Simulation summary

Crystal, Space group, Theory, Remark, Average DOS within approximately ±0.2 eV of the Fermi level [states/eV per atom]
AgAu4Sn, "P-6m2, hexagonal", WC, -, 0.231
NaZn3Al, "P6/mmm, hexagonal", DFT-PBE, doubtful, 0.347